- a-InGaZnO4 (cooling rate 3 K/ps), In atom (bonded to 5 O; 3.16 Å from the defect) at an O vacancy (charge +2; the missing O was bonded to 1 In and 1 Ga; nearest metals In at 2.3 Å, Zn at 2.9 Å, Ga at 3.1 Å, In at 3.2 Å and In at 3.3 Å): LAK on r²SCAN geometries (remark: such values missed their lab check, which had only other elements; a learned potential made the glass; includes a lasting rearrangement of the glass) C_Q(¹¹⁵In) 231 MHz
- amorphous In-Ga-Zn oxide (In:Ga:Zn = 3:1:2), In atom (bonded to 6 O; 3.87 Å from the defect) at interstitial H (charge -1; as H on metal; nearest metals Zn at 1.6 Å, Zn at 1.8 Å, Zn at 3.0 Å, Zn at 3.6 Å and Ga at 3.7 Å): r2SCAN meta-GGA (remark: such values missed their lab check, which had only other elements; a learned potential made the glass; usually not the lowest form at this charge; includes a lasting rearrangement of the glass) C_Q(¹¹⁵In) 176 MHz, η (EFG) 0.73